Within M06-HF, ordered AgIn0.5Ga0.5O2 (#164) is found to have a calculated minimum vertical band gap of 10.75 eV.

Within HISS, In1 Si1 Te4 Tl1 Zn1 (#23) (+1.5% uniaxial strain along [100]) is found to have a calculated minimum vertical band gap of 0.719 eV, a strain energy of 1.264 meV/atom and a longitudinal stress in uniaxial tension (+) or compression (−) of 0.876 GPa.

Within PBE0, Ga1 Lu2 N5 Y2 (#166) is found to have a calculated minimum vertical band gap of 2.805 eV, a G_VRH of 83.32 GPa, a modulus of elasticity (Hill average) of 217.3 GPa, a C11 of 325.3 GPa, a C12 of 141.4 GPa and a C13 of 89.76 GPa.

Within HSE06 hybrid DFT, Ga2SSe2 (Imm2) (-1% biaxial strain in the (001) plane) is found to have a calculated minimum vertical band gap of 2.520 eV.

ordered Si0.5Ge0.5 (#24) was studied in HSE06 hybrid DFT, where its calculated minimum vertical band gap equals 1.253 eV.

rock salt InN was studied in HSE06 hybrid DFT, where its calculated minimum vertical band gap equals 1.937 eV. In experiments on InN (wurtzite, P63mc), the band gap is 0.7 eV (298 K, approximate).

Within RS-DDH+SOC, CaBiS2Br (C2/m) (+1% biaxial strain in the (010) plane) is found to have a calculated minimum vertical band gap of 2.705 eV.

ZnSnP2 (P-4m2) (at 8 GPa) was studied in HSE06 hybrid DFT, where its calculated minimum vertical band gap equals 1.767 eV. In experiments on ZnSnP2 (I-42d) at ambient pressure, the band gap is 1.62 eV.